Task: estimate the PET-OMat-S (machine-learned potential) result for orthorhombic ordered GaP0.25As0.75 [Amm2] ((001) in-plane biaxial strain of +3%).
Answer: average volume per atom 23.8 Å³ per atom